First-principles data

[PBE0-D3(BJ)//ωB97X-D3(BJ)] gas-phase reaction Hf(MeCp)2(CH3)2 + Si(OH)(CH3)(OSiH3)2 → Hf(OSi(CH3)(OSiH3)2)(MeCp)2(CH3) + CH4, second reactant: a molecular model of a silanol beside a methyl; surface modeled: a low-k organosilicate (remark: not checked against measurements): ΔH‡ (298 K, singlet path, vs. separated reactants) = -3.9 kJ/mol
[ωB97M-V//ωB97X-D3(BJ)] vapor-phase conversion of Pt(CH3)Cl(CO)2 and Al(CH3)3 into Pt(CH3)2(CO)2 and Al(CH3)2Cl by exchange of ligands (remark: not checked against measurements): ΔH‡ (298 K, singlet path, vs. separated reactants) = -22.8 kJ/mol
[r²SCAN-D4//ωB97X-D3(BJ)] gas-phase protolysis Rh(EtCp)(chd) + CH3OH → Rh(CH3O)(chd) + EtCpH, EtCpH: 1-ethylcyclopentadiene, chd: 1,3-cyclohexadiene (remark: the same calculation in ωB97M-V missed its lab check on activation energies; the saddle lies below the separated products): ΔH‡ (298 K, singlet path, vs. separated reactants) = 101.7 kJ/mol
[r²SCAN-D4//ωB97X-D3(BJ)] gas-phase protolysis MoO2(acac)2 + HI → MoO2(acac)I + Hacac, Hacac: acetylacetone (enol), acac: acetylacetonate (remark: the same calculation in ωB97M-V missed its lab check on activation energies): ΔH‡ (298 K, singlet path, vs. separated reactants) = 42.6 kJ/mol